DFT results

compound  symmetry  case  functional  remark  result
AlAs  F-43m  primary knock-on aluminum atom, PKA bonded to 4 As, 144-atom supercell, T = 0 K, recoil about 3° off [111] and 3° from the direction to a bonded neighbor, impact parameter 0.1 Å with the As atom 2.5 Å ahead, single trajectory at a PKA energy of 24.8 eV  RPBE on r2SCAN geometries  not checked against measurements  max. PE over trajectory frames (perfect lattice taken as zero) 18.41 eV
BN  -  recoiling N atom, hexagonal BN structure, bonded to 3 B, 192-atom cell at 0 K, at r2SCAN+rVV10's lattice, kicked along [0 -1 1 0.32], 63° from pointing at a bonded neighbour, on a line that passes 1.2 Å from the B atom 2.6 Å ahead, one trajectory after a recoil of 24.8 eV  HSE06 on r2SCAN geometries  not checked against measurements  max. PE over trajectory frames (perfect lattice taken as zero) 20.55 eV
AlN  P6_3mc  primary knock-on aluminum atom, wz, primary knock-on atom with 4 N neighbours, 192 atoms, T = 0 K, launched along [-0.52 1 -0.48 0.13], 41° off a bond, passing 0.4 Å from the Al atom 3.1 Å downrange, one run at E_PKA = 61.6 eV  r2SCAN molecular dynamics  -  excess potential energy over the defect-free crystal at t = 36.14 fs 36.96 eV; excess potential energy over the defect-free crystal at t = 54.12 fs 44.64 eV; excess potential energy over the defect-free crystal at t = 80.07 fs 42.96 eV; excess potential energy over the defect-free crystal at t = 121.36 fs 37.66 eV; excess potential energy over the defect-free crystal at t = 182.47 fs 35.61 eV; excess potential energy over the defect-free crystal at t = 271.26 fs 31.06 eV
SiC  P6_3mc  primary knock-on carbon atom, 4H structure, 0 K, supercell of 192 atoms, struck atom 4-fold coordinated by Si on one of the symmetry-distinct sites, initial kinetic energy 97.2 eV, directed ≈3° from [000-1] and 3° from the line to a bonded atom, aimed 0.1 Å wide of the Si atom 1.9 Å down the path, one simulation  PBEsol on r2SCAN geometries  not checked against measurements  max. PE over trajectory frames (perfect lattice taken as zero) 65.69 eV
HfO2  -  primary knock-on hafnium atom, baddeleyite-type monoclinic phase, a < b < c, β = 99°, 7 O neighbours, 192 atoms at 0 K, PKA launched ≈3° from [001], at 31° to the closest bond vector, impact parameter 1.1 Å to the O atom 1.8 Å along the path, one run with a 39.1 eV PKA  HSE06 on r2SCAN geometries  not checked against measurements  max. PE over trajectory frames (perfect lattice taken as zero) 27.92 eV
WSe2  -  primary knock-on selenium atom, 2H phase, one run with a 51.4 eV PKA bonded to 3 W atoms, 150-atom cell at 0 K, r2SCAN+rVV10 lattice constants, PKA launched ~3° off [10-10] and 65° from the vector to a bonded neighbour, aimed 1.5 Å wide of the W atom 3.9 Å in front  RPBE on r2SCAN geometries  not checked against measurements  max. PE over trajectory frames (perfect lattice taken as zero) 38.38 eV
GaSb  F-43m  primary knock-on antimony atom, primary knock-on atom with 4 bonds to Ga, given 11.9 eV of kinetic energy along [0.32 -0.48 1], 26° from head-on with a bonded neighbor, aimed 1.2 Å wide of the Ga atom 2.4 Å ahead, one 144-atom simulation at 0 K  r2SCAN molecular dynamics  -  excess potential energy over the defect-free crystal at t = 7.81 fs 0.61 eV; excess potential energy over the defect-free crystal at t = 10.47 fs 1.13 eV; excess potential energy over the defect-free crystal at t = 16.02 fs 2.64 eV; excess potential energy over the defect-free crystal at t = 25.61 fs 4.72 eV; excess potential energy over the defect-free crystal at t = 33.56 fs 4.36 eV; excess potential energy over the defect-free crystal at t = 52.68 fs 4.51 eV
GaN  P63mc  recoiling N atom, wurtzite structure, bonded to 4 Ga, 192-atom cell at 0 K, kicked along [-1 0.57 0.43 0.55], 33° from pointing at a bonded neighbour, on a line that passes 1.1 Å from the Ga atom 1.6 Å ahead, one trajectory after a recoil of 17.2 eV  r2SCAN molecular dynamics  -  excess potential energy over the defect-free crystal at t = 2.92 fs 2.28 eV; excess potential energy over the defect-free crystal at t = 3.66 fs 3.62 eV; excess potential energy over the defect-free crystal at t = 5.16 fs 6.82 eV; excess potential energy over the defect-free crystal at t = 7.64 fs 8.95 eV; excess potential energy over the defect-free crystal at t = 11.81 fs 7.70 eV; excess potential energy over the defect-free crystal at t = 17.48 fs 10.97 eV
Sb2Te3  -  primary knock-on tellurium atom, tetradymite structure, 6-fold coordinated by Sb, 140-atom supercell at 0 K, r2SCAN+rVV10 lattice constants, recoil ~3° from [10-10] and 36° from a bond direction, impact parameter 1.9 Å with the Sb atom 2.6 Å ahead, single trajectory at 10.9 eV recoil energy  PBEsol on r2SCAN geometries  not checked against measurements  max. PE over trajectory frames (perfect lattice taken as zero) 7.30 eV
AlSb  F-43m  recoiling Sb atom, bonded to 4 Al, 144-atom cell at 0 K, kicked along [0.32 -0.48 1], 26° from pointing at a bonded neighbour, on a line that passes 1.2 Å from the Al atom 2.4 Å ahead, one trajectory after a recoil of 14.3 eV  PBEsol on r2SCAN geometries  not checked against measurements  max. PE over trajectory frames (perfect lattice taken as zero) 9.65 eV
InP  F-43m  recoiling P atom, bonded to 4 In, 144-atom cell at 0 K, kicked about 3° off [111], 68° from pointing at a bonded neighbour, on a line that passes 2.2 Å from the In atom 4.4 Å ahead, one trajectory after a recoil of 9.09 eV  PBEsol on r2SCAN geometries  not checked against measurements  max. PE over trajectory frames (perfect lattice taken as zero) 7.14 eV
WS2  -  recoiling S atom, 2H polytype, bonded to 3 W, 150-atom cell at 0 K, at r2SCAN+rVV10's lattice, kicked along [-0.18 -0.82 1 0.12], 50° from pointing at a bonded neighbour, on a line that passes 0.8 Å from the W atom 3.9 Å ahead, one trajectory after a recoil of 11.9 eV  RPBE on r2SCAN geometries  not checked against measurements  max. PE over trajectory frames (perfect lattice taken as zero) 9.55 eV
Si2N2O  -  recoiling Si atom, sinoite structure, axes c < b < a, bonded to 3 N and 1 O, 200-atom cell at 0 K, kicked along [0.15 0.22 -1], 48° from pointing at a bonded neighbour, on a line that passes 0.8 Å from the N atom 3.1 Å ahead, one trajectory after a recoil of 61.6 eV  HSE06 on r2SCAN geometries  not checked against measurements  max. PE over trajectory frames (perfect lattice taken as zero) 49.37 eV
AlF3  -  primary knock-on aluminum atom, α-AlF3, 6 F neighbours, 176-atom supercell at 0 K, PKA direction [1 -0.81 -0.19 0.09], 38° from the closest bond direction, impact parameter 1.0 Å with the F atom 3.4 Å ahead, single trajectory at E_PKA = 42.8 eV  r2SCAN molecular dynamics  -  excess potential energy over the defect-free crystal at t = 36.14 fs 21.83 eV; excess potential energy over the defect-free crystal at t = 55.73 fs 25.77 eV; excess potential energy over the defect-free crystal at t = 82.18 fs 28.62 eV; excess potential energy over the defect-free crystal at t = 120.06 fs 26.55 eV; excess potential energy over the defect-free crystal at t = 182.13 fs 20.05 eV; excess potential energy over the defect-free crystal at t = 269.69 fs 18.05 eV